Calculated properties

| Formula | Method | Remark | Result |
|---|---|---|---|
| the reaction AlH2(N(CH3)3)* → AlH(N(CH3)3)* + H* on Mo(110) | harmonic transition-state theory on rev-vdW-DF2 | this method missed its lab check on barriers; no saddle, as the path falls straight to the products; further bonds break past the saddle | log₁₀ of the forward rate constant kf (s⁻¹) at 200 °C 12.8; log₁₀ of the forward rate constant kf (s⁻¹) at 300 °C 12.8; log₁₀ of the forward rate constant kf (s⁻¹) at 400 °C 12.7; log10 kb (s⁻¹ per site, unit coverages) at 300 °C 11.2 |
| cyclo[C(CH2CH2)CHCHCHCH]_ad + O_ad → cyclo[C(CHCH2)CHCHCHCH]_ad + OH_ad on the (10-11) surface of Ru | harmonic transition-state theory on r2SCAN+rVV10//rev-vdW-DF2 | the same calculation in rev-vdW-DF2 missed its lab check on barriers; only an estimate, as no saddle converged | log10 of the forward rate constant in s⁻¹ at 200 °C, per site at unit coverages 2.4; log10 of the forward rate constant in s⁻¹ at 300 °C, per site at unit coverages 4.3; log10 of the forward rate constant in s⁻¹ at 400 °C, per site at unit coverages 5.6; log10 kb (s⁻¹ per site, unit coverages) at 300 °C 1.7 |
| surface reaction CFCO_ads → CF_ads + CO_ads over Rh(211) | harmonic transition-state theory on r2SCAN+rVV10//rev-vdW-DF2 | the same calculation in rev-vdW-DF2 missed its lab check on barriers; the slab's lower magnetic state isn't used | log₁₀ of the forward rate constant kf (s⁻¹) at 200 °C 5.8; log₁₀ of the forward rate constant kf (s⁻¹) at 300 °C 7.2; log₁₀ of the forward rate constant kf (s⁻¹) at 400 °C 8.2; log10 kb (s⁻¹ per site, unit coverages) at 300 °C -2.5 |
| the reaction CH2CHCHCH2O* → CH2CHCHCH2* + O* on Ir(211) | harmonic transition-state theory on RPBE//rev-vdW-DF2 | - | log₁₀ of the forward rate constant kf (s⁻¹) at 200 °C 2.5; log₁₀ of the forward rate constant kf (s⁻¹) at 300 °C 4.5; log₁₀ of the forward rate constant kf (s⁻¹) at 400 °C 5.9; log10 kb (s⁻¹ per site, unit coverages) at 300 °C -3.2 |
| elementary step SiBr3CH3* + * → SiBr2CH3* + Br* on C54-TiSi2(111) with Si termination | harmonic transition-state theory on rev-vdW-DF2 | this method missed its lab check on barriers | log₁₀ of the forward rate constant kf (s⁻¹) at 200 °C 7.6; log₁₀ of the forward rate constant kf (s⁻¹) at 300 °C 8.5; log₁₀ of the forward rate constant kf (s⁻¹) at 400 °C 9.1; log10 kb (s⁻¹ per site, unit coverages) at 300 °C 1.4; log10 of the reactive sticking coefficient at 300 °C -4.7 |
| CH3I* → CH3* + I* on the Si-terminated (10-11) surface of hexagonal MoSi2 | harmonic transition-state theory on RPBE//rev-vdW-DF2 | - | log₁₀ of the forward rate constant kf (s⁻¹) at 200 °C 3.5; log₁₀ of the forward rate constant kf (s⁻¹) at 300 °C 5.0; log₁₀ of the forward rate constant kf (s⁻¹) at 400 °C 6.0; log10 of the reactive sticking coefficient at 300 °C -11.0 |